rev-vdW-DF2 gives the band of the Si-H stretch of SiH bonded to two Si and Sn (one mode per cell) at the reacting site after the step H* + H* → H2(g) (at neighbouring atoms of two dimers in one row (Si-H and Sn-H)) on H-covered Si(001)-2×1 (2.4 nm² cell) (remark: not checked against measurements; the product may have lower forms) an infrared intensity (per cell, field normal to the surface) of 16 km/mol.

r2SCAN+rVV10 predicts that the band of the antisymmetric deformation of CH3 bonded to N (11 modes per cell) at the reacting site after the step Hf-O-H* + Zr(NMe2)4 → Hf-O-Zr(NMe2)3* + HNMe2 (earlier: HfCl4 binds at O-H and loses Cl as HCl, then H2O replaces the grafted group's Cl with OH, releasing HCl (three times)) on α-cristobalite SiO2(101) with 4.9 single silanols per nm² (1.6 nm² cell) (remark: not checked against measurements; the product may have lower forms) has an infrared intensity (per cell, field normal to the surface) of 29 km/mol.

PBEsol gives the band of the torsion of CH3 bonded to C (2 modes per cell) at the reacting site before the step O-H* + O-SiH2(NHtBu)* → (O)2SiH2* + tBuNH2 (earlier: SiH2(NHtBu)2 binds at O-H and loses NHtBu as tBuNH2) on amorphous InGaZnO4 surface with 6.9 OH groups per nm² (lateral cell size 1.2 nm²) (remark: not checked against measurements; one small patch, and a learned potential made the glass) an infrared intensity (per cell, field normal to the surface) of 0.4 km/mol.

r2SCAN+rVV10 gives the band of the scissor of NH2 bonded to Hf (2 modes per cell) at the reacting site after the step N-Hf(NH2)(NEtMe)2* + NH3 → N-Hf(NH2)2(NEtMe)* + HNEtMe (earlier: Hf(NEtMe)4 binds at N-H and loses NEtMe as HNEtMe, then NH3 replaces the grafted group's NEtMe with NH2, releasing HNEtMe) on β-Si3N4(0001) with 6.0 NH2 and 6.0 NH per nm² (1.5 nm² cell) (remark: not checked against measurements; the product may have lower forms) an infrared intensity (per cell, field normal to the surface) of 25 km/mol.

PBEsol predicts that the band of the rock of CH3 bonded to C (the 3rd highest in wavenumber of 4 such; 2 modes per cell) at the reacting site after the step AlMe2(OiPr) → AlMe(OiPr)* + Me* on bare Ru(0001) (1.0 nm² cell) (remark: not checked against measurements; the product may have lower forms) has an infrared intensity (per cell, field normal to the surface) of 1.5 km/mol.

r2SCAN+rVV10 predicts that the band of the skeletal bend at CH bonded to two C and two Mo (mixed with the Mo-C stretch of CH bonded to two C and Mo; the lower in wavenumber of 2 such; 2 modes per cell) at the reacting site after the step aniline → NHPh* + H* (aniline dissociates at a bond to H) on bare Mo(110) (1.1 nm² cell) (remark: not checked against measurements; the product may have lower forms) has an infrared intensity (per cell, field normal to the surface) of 0.0 km/mol.

rev-vdW-DF2 predicts that the band of the O-H stretch of hydrogen-bonded OH bonded to two Al (the higher in wavenumber of 2 such; one mode per cell) at the reacting site before the step O-SiMe3* + Al2Me6 → O-Al2Me5* + SiMe4 (earlier: SiMe3(NMe2) binds at O-H and loses NMe2 as HNMe2) on hydroxyl-terminated α-Al2O3(0001) (15.3 μ-OH/nm²) (lateral cell size 1.4 nm²) (remark: not checked against measurements) has an infrared intensity (per cell, field normal to the surface) of 130 km/mol.

rev-vdW-DF2 predicts that the band of the bend of OH bonded to two Hf (the highest in wavenumber of 3 such; one mode per cell) at the reacting site after the step O-H* + HfCl4 → O-HfCl3* + HCl on hydroxylated (-111) surface of monoclinic HfO2 with 2.3 terminal OH/nm² and 2.3 bridging OH/nm² (lateral cell size 1.3 nm²) (remark: not checked against measurements; the product may have lower forms) has an infrared intensity (per cell, field normal to the surface) of 0.7 km/mol.

r2SCAN+rVV10 gives the band of the bend of GeH bonded to three Ge (2 modes per cell) at the reacting site after the step AsH3(g) → AsH2* + H* (at the two atoms of one dimer (bare Ge and bare Ge)) on clean Ge(001)-2×1 (2.6 nm² cell) (remark: not checked against measurements; the product may have lower forms) an infrared intensity (per cell, field normal to the surface) of 0.7 km/mol.